formula  symmetry  system  method  remark  result
trigonal TaNbS2Se2  P3m1, No. 156  -  HSE06+D3(BJ)  -  volume 19.4 A^3/atom
tetragonal K2SbO3F  I4mm, No. 107  -  AM05  -  hole conductivity effective mass (directional harmonic mean) 1.296 m₀
TaCoNiCu  Pmmm  -  DFT (PBEsol)  -  incompressibility 230 GPa
Ti4SiC3  Pm-3m  -  DFT (PBEsol)  -  incompressibility 206 GPa
NbGa  P21/m  -  rMS-RPBEl  -  volume 16.4 A^3/atom
chalcopyrite MgSnP2  -  +2.4% uniaxial strain along [110]  r2SCAN meta-GGA  -  mean ε_trans -0.738 %
orthorhombic Cs2Rb2K3NaS4  Fmm2, No. 42  -  r2SCAN meta-GGA  -  low-frequency dielectric constant 9.5
WMoRuPt  Pmmm  -  DFT (PBEsol)  without LO-TO splitting  highest optical phonon frequency at Γ 211 1/cm
rhombohedral InGa4N4Sb  R3m, No. 160  -  HISS  -  theoretical bandgap energy 0.00 eV
rhombohedral Ge5SnN8  R-3m, No. 166  -  r2SCAN meta-GGA  without LO-TO splitting  highest optical phonon frequency at Γ 828 1/cm
cubic Mg2AuAg intermetallic  Fm-3m, No. 225  started as Fm-3m  LAK  -  electronic density of states near the Fermi level (within about 0.2 eV) 0.262 states/eV per atom; average Fermi velocity 13.24 10⁵ m/s
trigonal Sn5Ge4Si3  P3m1, No. 156  -  DFT (PBEsol)  -  volume 26.6 A^3/atom
rhombohedral magnesium cadmium oxide MgCdO2  R3m, No. 160  +1.2% biaxial strain in the (0001) plane  HSE06 hybrid DFT  -  theoretical minimum direct band gap 2.169 eV
rhombohedral GaAl3P2Sb2  R3m, No. 160  -  DFT (PBEsol)  without LO-TO splitting  highest optical phonon frequency at Γ 425 1/cm
Hf4ZnGaC2  P-6m2  -  LDA (VWN)  -  electronic density of states near the Fermi level (within about 0.2 eV) 0.528 states/eV per atom
Li3Ti3Ir3SnSi2  Imm2  +2.25% biaxial strain in the (100) plane  HSE06 hybrid DFT  -  volume 14.2 A^3/atom
Mg2Sn2P3As  C2  -  DFT (PBEsol)  -  theoretical bandgap energy 1.04 eV
tetragonal Ba2Co2OSe2F2  I4/mmm, No. 139  -  r2SCAN+SOC  -  net spin moment 0.67 μB/atom
tetragonal rubidium chloride RbCl2  I4/mmm, No. 139  -  HLE16  -  average high-frequency dielectric constant 2.630; long-wavelength refractive index n_∞ averaged over polarisation directions 1.622; double refraction (n_e − n_o) 0.690
orthorhombic CuGeTe  Pmn21, No. 31  on the lattice of PdGeTe  optPBE-vdW  -  electronic density of states near the Fermi level (within about 0.2 eV) 0.527 states/eV per atom
orthorhombic SnPbSi2O8  Cmmm, No. 65  -  r2SCAN+rVV10  -  theoretical minimum direct band gap 1.714 eV
Hf4AuC2As  P-6m2  -  DFT (PBEsol)  without LO-TO splitting  highest optical phonon frequency at Γ 552 1/cm
monoclinic InAl3P3As  Pm, No. 6  on the lattice of GaAl3P3As  DFT (PBEsol)  -  lowest zone-center optical phonon frequency (negative if imaginary) 47.81 1/cm
tetragonal MgZnCdBeSe4  I-4, No. 82  -  GLLB-SC  -  hole conductivity effective mass (directional harmonic mean) 0.403 m₀